Simulation summary

| compound | symmetry | theory | result |
|---|---|---|---|
| SnTi2N | P63/mmc | r²SCAN | magnetization M 0.0 Bohr magnetons per atom |
| BaHfN2 | P4/nmm | r²SCAN | enthalpy of formation -1.6 eV atom⁻¹ |
| Pt2ThBa | Pmmn | r2SCAN+rVV10 | magnetization M 0.0 Bohr magnetons per atom |
| Ir4OsNi3 | P-4m2 | r²SCAN | site magnetic moment (max.) 0.57 Bohr magnetons; saturation magnetisation μ_0M_s 0.23 T; magnitude of the spin polarization at the Fermi level 13 %; FM stabilisation energy against the most favourable competing order 16 meV per magnetic atom |